Simulation summary

RPA@r2SCAN predicts that TaO2H in R3m has a ΔH_f of -1.74 eV/atom.

LDA+U predicts that the lead chromium oxide Pb2CrO4 in I4/mmm has a DOS near E_F (about ±0.2 eV) of 0.285 states/eV per atom, a spin polarization ratio near the Fermi energy of 97.72 % and a largest atomic spin magnetic moment of 2.222 μ_B.

r2SCAN+D3(BJ)-ATM gives the aluminum nitride Al5N4 in R-3m an atomic volume of 9.1 Å3/atom.

HSE predicts that ScNi2Zn intermetallic in Immm has a calculated bandgap energy of 0.00 eV.